## Sr₂ZnSb₂ (100) (#36), 9.2 Å film
HSE06 results
computed bandgap: 1.10 eV

## ordered PtS₁.₅Se₀.₅ (#8), two-dimensional crystal, 2 layers
rVV10 results
cleavage energy Ecl: 0.53 J/m^2

## Y6Ni2LiCu3Al6 (P-6)
r2SCAN results
remark: doubtful: it includes the strain energy of another functional's geometry
E_form: -0.49 eV/atom

## ilmenite-type MgGeO3 (R-3), Te substituting for Mg, 1 in 8
PBEsol results
ΔE_sub: 8.49 eV